We ran PBEsol on the (010) SrLaIr2Ge4 surface [Amm2] (8.8 Å slab) and found that its specific surface energy is 1.21 J/m^2. When a Fe_Cu center in Hf4CuZn [P4/mmm] (site fraction 1/4) is calculated with r2SCAN, the density of states within about 0.4 eV of the Fermi energy is 0.604 states/eV per atom, the spin polarization P close to the Fermi level is -3.78 %, the net magnetic moment of the simulation cell (spin only) is 0.659 Bohr magnetons and the largest local spin magnetic moment μ_spin is 1.652 Bohr magnetons. When a Pb_Si center in Ca2Pd6Si [R-3m] (site fraction 1/4) is calculated with r2SCAN, the a is 5.790 angstrom, the unit-cell edge length c is 16.81 angstrom, the mean distance between the dopant and its 6 nearest neighbours is 2.604 angstrom and the change in average atomic volume is 3.436 %. We ran BEEF-vdW on Be2Zn2TeS3 [Cm] and found that its mixing energy relative to BeZnTe2 and BeZnS2 in the R3m structure is 14.80 meV atom⁻¹. We ran HISS on Nb3Ge2 [P4/mbm] and found that its density of states within about 0.4 eV of the Fermi energy is 0.404 states/eV per atom. When a Te_Sb center (next to 4 In) in In5AlP3Sb3 [Cm] (site fraction 1/9) is calculated with PBEsol (remark: doubtful), the substitution energy E_sub is -0.23 eV. When Mn3CrGa2 [Amm2] is calculated with PBEsol, the heat of formation is -0.15 eV/atom. When Y4AgZn [P4/mmm] is calculated with HISS, the density of states within about 0.2 eV of the Fermi energy is 0.698 states/eV per atom. When Cs2ZnSnTeSe3 [Cm] is calculated with r2SCAN, the mh* (harmonic average over directions) is 0.636 mₑ, the isotropic shear modulus μ (Hill approximation) is 11.17 GPa, the Young's modulus (Voigt–Reuss–Hill average) is 28.27 GPa, the mixing energy relative to Cs2ZnSnTe4 and Cs2ZnSnSe4 in the I-42m structure is 9.185 meV atom⁻¹, the VRH Poisson's ratio is 0.265 and the polycrystalline P-wave velocity is 2.670 km s⁻¹. We ran MACE-MPA-0 (machine-learned potential) on the (110) SrHN surface [Cmcm] (12.0 Å slab) and found that its specific surface energy is 0.26 J/m^2. When a neutral Sb vacancy in YPd2Sb [P63/mmc] (32-atom cell, from the pure elements) is calculated with r2SCAN+SOC, the E_f is 2.75 eV. We ran mBEEF on Ba2SmCu3O6 [P4/mmm] and found that its density of states within about 0.4 eV of the Fermi energy is 0.572 states/eV per atom, its spin polarization P close to the Fermi level is 41.43 % and its largest local spin magnetic moment μ_spin is 5.078 Bohr magnetons.